At the r2SCAN+U level, CaLaFeWO6 (space group P21, monoclinic) shows a density of 6.86 g/cc.
According to r2SCAN, BaCu9Sn4 (space group I4/mcm, tetragonal) has a density of 8.36 g/cc, a ΔE vs. competing phases of -2 meV atom⁻¹, an atomization energy per atom of 3.73 eV per atom and a density of states at the Fermi level of 0.18 per eV per atom.
At the the study of a defect (r2SCAN+rVV10, against HSE06's band edges, with one trapped carrier's self-interaction removed) level, Na(i) in AgMg2GaTe4 (space group I-42m, tetragonal) shows a defect formation energy for a midgap Fermi level, minimized over the allowed atomic chemical potentials of 1.08 eV and an interstitial formation energy at mid-gap (elemental reference) of -0.60 eV.
According to PBEsol, a (11-20)-oriented AlSiCN surface (space group P3m1, trigonal) has an ionization energy of 5.30 eV.